Simulation summary

Task: estimate the HSE06 result for C₁₆H₃₀N₄O₂S₂ (space group P1̄).
Answer: calculated direct gap Eg^dir 3.92 eV and calculated band gap with SOC 3.84 eV

Task: estimate the r2SCAN result for Ca₂Ga (space group P6̄2m).
Answer: PDOS(EF) of calcium 3d orbitals per eV per atom of Ca 0.43, PDOS(EF) of gallium 4s orbitals per eV per atom of Ga 0.012 and PDOS(EF) of gallium 4p orbitals per eV per atom of Ga 1.26

Task: estimate the r²SCAN+rVV10 result for Fr₂CuAsBr₆ (space group Fm3̄m).
Answer: splitting of the top two valence bands 0.35 eV

Q: What does r²SCAN+rVV10 give for C₈H₇ClN₂ (space group C2/c)?
A: The mean Bader atomic volume of carbon is 9.9 Å3, the mean Bader atomic volume of hydrogen is 6.3 Å3, the mean Bader atomic volume of nitrogen is 16.8 Å3 and the mean Bader atomic volume of chlorine is 31.4 Å3.

Q: What does r2SCAN give for ZnPt12O16 (space group Fm-3)?
A: The modulus of elasticity in shear is 66.5 GPa, the elastic modulus (E) is 182 GPa, the Poisson's ratio (μ) is 0.37, the density is 12.4 g cm⁻³, the modulus of hydrostatic compression is 235 GPa and the elastic anisotropy (universal index) is 0.21.

Q: What does r²SCAN+rVV10 give for C₁₂H₁₅NO₅ (space group P2₁)?
A: The average C Bader charge is 0.42 e, the average H Bader charge is 0.14 e, the average O Bader charge is -1.16 e and the average N Bader charge is -1.33 e.

Q: What does r²SCAN+U give for MnTa₂O₆ (space group P2/c)?
A: The net spin moment is 0.00 Bohr magnetons per atom.

Task: estimate the r²SCAN+rVV10 shifted to the HSE06 gap result for CsKIBr (space group R3m).
Answer: zero-frequency electronic refractive index 1.68, high-frequency dielectric constant 2.82, optical constant n at 589 nm 1.71, static electronic birefringence 0.009, birefringence (λ = 589 nm) 0.010 and νd 31

Q: What does r2SCAN give for Zr₃Al₂O (space group P4₁32)?
A: The modulus of elasticity in shear is 91.8 GPa, the elastic modulus (E) is 227 GPa, the Poisson's ratio (μ) is 0.24, the density is 5.71 g cm⁻³, the modulus of hydrostatic compression is 144 GPa and the elastic anisotropy (universal index) is 0.00.

Task: estimate the r2SCAN result for AgS2O6F2 (space group P21/c).
Answer: rate of change of the band gap with pressure -27.0 meV/GPa, calculated change in band gap per unit volumetric strain 0.47 eV, calculated slope of the minimum direct gap vs. ln(V/V0) 0.32 eV, d ln M/d ln V 0.03 and modulus of hydrostatic compression 17.4 GPa

Q: What does r2SCAN give for Ra₃Np₂N₆ (space group I4/mmm)?
A: The NN Np–N separation is 1.98 angstrom and the NN Ra–N separation is 3.01 angstrom.

Task: estimate the r2SCAN result for Co3Ni2 (space group P4/mmm).
Answer: PDOS(EF) of cobalt 3d orbitals per eV per atom of Co 0.66 and PDOS(EF) of nickel 3d orbitals per eV per atom of Ni 0.48

Task: estimate the r²SCAN+rVV10 result for Sr2MgP2 (space group Cmc21).
Answer: zz component of the Mg electric-field-gradient tensor in its principal axis system -0.92 ×10²¹ V/m², ηQ(Mg) 0.85, size of the Mg NMR quadrupolar coupling CQ 4.44 MHz and position of the highest-frequency peak in the magnesium NQR spectrum 1.20 MHz

Q: What does r2SCAN give for MgHf₄Zr₅ (space group P4/mmm)?
A: The Drude plasma frequency is 4.15 eV, the Fermi velocity vF (rms) is 3.67 ×10⁵ m/s, the bulk resistivity × electron mean free path is 11.5 ×10⁻¹⁶ Ω m², the plasma frequency along the direction where it is lowest is 2.81 eV, the maximum plasma energy ħω_p is 4.68 eV and the resistivity–mean free path product along the best axis is 8.85 ×10⁻¹⁶ Ω m².

Task: estimate the r2SCAN result for BaNiN (space group P4/mmm).
Answer: Drude plasma frequency 4.24 eV, Fermi velocity vF (rms) 5.79 ×10⁵ m/s, bulk resistivity × electron mean free path 15.9 ×10⁻¹⁶ Ω m², plasma frequency along the direction where it is lowest 2.28 eV, maximum plasma energy ħω_p 6.59 eV and resistivity–mean free path product along the best axis 6.44 ×10⁻¹⁶ Ω m²

Q: What does r2SCAN give for TaAgAu₂ (space group P4/mmm)?
A: The elastic tensor component C11 is 218 GPa, the elastic tensor component C12 is 114 GPa, the elastic tensor component C13 is 138 GPa, the elastic tensor component C33 is 190 GPa, the elastic tensor component C44 is 67.0 GPa and the elastic tensor component C66 is 32.1 GPa.

Task: estimate the r²SCAN+U+rVV10 result for RbCaMnCl₆ (space group C2).
Answer: NN Mn–Cl separation 2.31 angstrom, NN Ca–Cl separation 2.65 angstrom and NN Rb–Cl separation 3.23 angstrom

Task: estimate the r2SCAN result for RhV₃O₉ (space group C2/c).
Answer: formation enthalpy -2.19 eV/atom

Task: estimate the r2SCAN result for Sc₈RuBi₂ (space group Immm).
Answer: NN Sc–Ru separation 2.52 angstrom, shortest Sc–Sc distance 3.11 angstrom and NN Sc–Bi separation 3.16 angstrom

Task: estimate the r²SCAN + SOC result for Lu2Pd2O7 (space group Fd-3m).
Answer: hole-band spin splitting 0.00 meV, valence-band spin-splitting coefficient α 0.00 eV Å, conduction-band spin splitting Δc 0.00 meV and k-linear conduction-band spin-splitting coefficient 0.00 eV Å

Q: What does r²SCAN+U+rVV10 give for FePCl8 (space group Pbcm)?
A: The net spin moment is 0.00 Bohr magnetons per atom.

Q: What does HSE06 give for PtIrO4 (space group I41md)?
A: The calculated direct gap Eg^dir is 1.23 eV.

Q: What does r²SCAN+rVV10 give for Y5Sb4P (space group I4/mmm)?
A: The Drude plasma frequency is 1.83 eV, the Fermi velocity vF (rms) is 5.79 ×10⁵ m/s, the bulk resistivity × electron mean free path is 88.6 ×10⁻¹⁶ Ω m², the plasma frequency along the direction where it is lowest is 1.80 eV, the maximum plasma energy ħω_p is 1.90 eV and the resistivity–mean free path product along the best axis is 84.5 ×10⁻¹⁶ Ω m².

Q: What does r²SCAN+rVV10 give for CsRbAuBr (space group R3m)?
A: The mn* parallel to the (001) plane is 0.49 mₑ and the me* along c is 0.35 mₑ.

Q: What does r2SCAN give for La₃NiIn (space group C2/m)?
A: The PDOS(EF) of lanthanum 5d orbitals per eV per atom of La is 0.76, the PDOS(EF) of lanthanum 4f orbitals per eV per atom of La is 0.085, the PDOS(EF) of nickel 3d orbitals per eV per atom of Ni is 0.21, the PDOS(EF) of indium 5s orbitals per eV per atom of In is 0.036 and the PDOS(EF) of indium 5p orbitals per eV per atom of In is 0.40.

Q: What does r²SCAN shifted to the HSE06 gap give for Rb₆Si₂O₇ (space group P2₁/c)?
A: The zero-frequency electronic refractive index is 1.61, the high-frequency dielectric constant is 2.58, the optical constant n at 589 nm is 1.62, the static electronic birefringence is 0.005, the birefringence (λ = 589 nm) is 0.006 and the νd is 55.

Q: What does r²SCAN+U+rVV10 shifted to the HSE06 gap give for Mn₂Ti₂O₅Br₂ (space group I4/mmm)?
A: The zero-frequency electronic refractive index is 2.14, the high-frequency dielectric constant is 4.56, the optical constant n at 589 nm is 2.23, the static electronic birefringence is 0.066, the birefringence (λ = 589 nm) is 0.079 and the νd is 16.

Task: estimate the r2SCAN result for V₄WFe₅ (space group P4/mmm).
Answer: DOS(EF) 0.74 per eV per atom

Q: What does r²SCAN + SOC give for Mg₃Si₆P₈ (space group P4₃32)?
A: The hole-band spin splitting is 5 meV and the conduction-band spin splitting Δc is 2 meV.

Q: What does r²SCAN+rVV10 give for Mn(SCN)₂ (space group C2/m)?
A: The K/G is 1.99, the longitudinal acoustic velocity is 4.02 km s⁻¹, the transverse sound velocity is 2.21 km s⁻¹, the Debye-averaged speed of sound is 2.46 km s⁻¹, the Debye temperature θD is 283 K and the lower limit of lattice thermal conductivity is 0.70 W m⁻¹ K⁻¹.

Task: estimate the r²SCAN+U shifted to the HSE06 gap result for Ba₂TiVO₆ (space group I4/mmm).
Answer: zero-frequency electronic refractive index 2.32, high-frequency dielectric constant 5.38, optical constant n at 589 nm 2.43, static electronic birefringence 0.071, birefringence (λ = 589 nm) 0.090 and lowest photon energy with direct absorption coefficient α_dir ≥ 1 μm⁻¹ 3.20 eV

Q: What does r²SCAN+rVV10 give for BaSn₂Bi₂ (space group R3̄m)?
A: The zz component of the Bi electric-field-gradient tensor in its principal axis system is -22.3 ×10²¹ V/m², the ηQ(Bi) is 0.00, the size of the Bi NMR quadrupolar coupling CQ is 227 MHz and the position of the highest-frequency peak in the bismuth NQR spectrum is 37.9 MHz.